DFT results

Crystal	Symmetry	Functional	Result
HfSnO4	I-4m2	r2SCAN	calculated min. direct gap 4.14 eV; calculated band gap including spin-orbit coupling 3.84 eV
MnRuIrAl	F-43m	r2SCAN	R(450 nm) 52 %; R(550 nm) 53 %; R(633 nm) 54 %; R(650 nm) 54 %